Simulation summary

Task: estimate the PBEsol result for orthorhombic FeCoPtNi (Pmmm, no. 47) ((010) plane strained biaxially by -2.4%).
Answer: a-axis length 3.498 Å, lattice parameter b 3.709 Å, unit cell dimension c 3.596 Å, density ρ 13.12 g/cm^3, mean nearest-neighbour (NN) spacing 2.508 Å and minimum distance from Co to its nearest neighbors 2.508 Å